| formula | space group | case | functional | result |
|---|---|---|---|---|
| palladium telluride (PdTe5) | P2/m | (001) slab, outermost layer half a plane of Te, subsurface Te and Te | r²SCAN+rVV10 | displacement of surface tellurium atoms away from the middle of the slab -0.31 Å |
| chalcopyrite ZnSiSb2 | - | Sb_Si + Si_Sb antisite pair, charge: 0 | r²SCAN+rVV10 | E_f (close antisite pair) 0.70 eV |